First-principles data

At the LDA on r2SCAN+rVV10 geometries level, a slab model of the monoclinic Hf₀.₅Zr₀.₅O₂ (100) surface (P21/c, free-standing, 6 cation layers) (Hf and Zr planes interleaved one by one, 1×2 periodic cell, both faces bare) (remark: not checked against measurements) shows a surface energy (mean of both faces) of 1.92 J/m², a total energy relative to the bulk m-phase (P21/c) of 547.3 meV per cation and an abs. face-to-face vacuum-level offset of 0.00 eV. According to r2SCAN+rVV10, a free-standing (010) film of 6 cation layers cut from monoclinic (P21/c) HfO2 (at -1.5% biaxial strain, bare) (remark: not checked against measurements) has a surface energy (mean of both faces, relative to the equally strained crystal) of 1.79 J/m², a total energy referenced to the zero-strain bulk monoclinic phase (space group P21/c) of 488.2 meV per cation, an energy of the corresponding bulk at the same strain with respect to unstrained monoclinic (P21/c) bulk of 12.9 meV per cation and an abs. face-to-face vacuum-level offset of 0.00 eV. According to r2SCAN+rVV10, a free-standing ZrO₂ slab (parent phase: cubic Fm-3m, orientation: (110), cation layers: 5) (symmetry-restricted, without adsorbates) (remark: not checked against measurements; keeps its phase only while its symmetry is held) has a surface energy (mean of both faces) of 1.84 J/m², a total energy relative to the bulk m-phase (P21/c) of 978.7 meV per cation, an energy relative to the most stable structure found for this film of 97 meV per cation and an abs. face-to-face vacuum-level offset of 0.00 eV.